Calculated properties

[DFT (LDA)] Ti4CN3 in C2/m, under biaxial strain of +2.25% in the (001) plane: DOS within ~0.2 eV of EF = 0.383 states/eV per atom
[rev-vdW-DF2] GeSi2C2Sn in P3m1: DOS within ~0.2 eV of EF = 0.319 states/eV per atom